DFT results

Within MACE-MPA-0 (machine-learned potential), a two-dimensional crystal of NbSSe (in the MoSSe lattice) (remark: without LO-TO splitting) is found to have a top optical phonon of 364 cm⁻¹.
Within optB88-vdW, tetragonal Mo₂B (I4/mcm) ((001) plane strained biaxially by +2%) is found to have a calculated band gap of 0.00 eV. Experimentally, unstrained Mo2B (I4/mcm) has a band gap of 0 eV (a metal, no gap).
Within SevenNet-0 (machine-learned potential), CaSe₃ (Pmm2) is found to have a volume of 26.0 Å³ per atom.
Within HSEsol, VSn₂S₅Se (P3m1) ([11̄00] axis strained uniaxially by -1.6%) is found to have a net moment of 0.12 μB per atom.
Within PBEsol, Hf₂ZrTiO₈ (Cm) ([001] axis strained uniaxially by -1.5%) is found to have an energy relative to the unstrained cell of 2.484 meV/atom and a uniaxial stress, positive in tension of -3.833 GPa.
Within PBEsol, B2 ScRu is found to have a density of states within about 0.2 eV of the Fermi level of 0.902 states/eV per atom, a mean Fermi velocity of 5.301 10⁵ m/s, a Drude plasma energy (mean over directions) of 7.544 eV and a resistivity times mean free path, ρλ (mean over directions) of 6.245 10⁻¹⁶ Ω m².
Within PBEsol, ZrTaNbN₃ (Amm2) ([100] axis strained uniaxially by +1.5%) is found to have a lattice constant a of 5.601 Å, a lattice constant b of 3.003 Å, a lattice constant c of 15.61 Å, a density of 10.30 g/cm³, a mean distance to the nearest neighbour of 2.196 Å and a shortest distance from Zr to its first shell of neighbours of 2.250 Å.
Within PBEsol, Ag₂GeO₂ (C2/c) ([001] axis strained uniaxially by +1%) is found to have a lattice constant a of 8.051 Å, a lattice constant b of 8.531 Å, a lattice constant c of 5.585 Å, a density of 7.033 g/cm³, a mean distance to the nearest neighbour of 1.995 Å and a shortest distance from O to its first shell of neighbours of 1.920 Å.
BaAl2SnO6 (P4/mmm) (at 1.5 GPa) was studied in r²SCAN, where its lattice constant a equals 3.791 Å, its lattice constant c equals 7.360 Å, its density equals 6.373 g/cm³, its mean distance to the nearest neighbour equals 2.000 Å and its mean distance from the Sn site to its 12 nearest neighbours equals 2.545 Å.
Within PBE, Pd₅PbSn (R3m) is found to have a calculated band gap of 0.00 eV.
Within PBE+D3(BJ), ScGaSe₂Te (R3m) is found to have a lowest optical phonon at the zone centre (negative if imaginary) of -44.87 cm⁻¹.
ordered Hg₀.₅Zn₀.₅Se (P3m1) was studied in Stillinger-Weber (force field) (remark: without LO-TO splitting), where its top optical phonon equals 317 cm⁻¹.